First-principles data

Calculations on orthorhombic As3 Ga1 In2 (space group Imm2, no. 44) (on the lattice of In2GaSb3) with DFT (PBEsol) yield a lowest zone-center optical phonon frequency (negative if imaginary) of 58.19 cm-1.
Calculations on tetragonal O4 Ti1 Zr1 (space group P4̄m2, no. 115) with DFT (PBEsol) (remark: doubtful: it includes the strain energy of another functional's geometry) yield an E_form of -3.2 eV atom⁻¹. In the lab, O4 Ti1 Zr1 (Pbcn) shows a formation enthalpy of -2024.1 kJ/mol, or -3.4964 eV/atom (298 K).
With revTPSS, we obtain for InGa2P3 (space group R3) a computed direct gap E_g,dir of 1.094 eV.
Calculations on trigonal In1 N3 Sc1 Y1 (space group P3m1, no. 156) (-3% biaxial strain in the (0001) plane) with DFT (r2SCAN) yield an average high-frequency dielectric constant of 8.217.